First-principles data

ZrNBr, 2D form, 2L, parallel, top-layer Br over bottom-layer N by PBE+D3(BJ) → EA 4.61 eV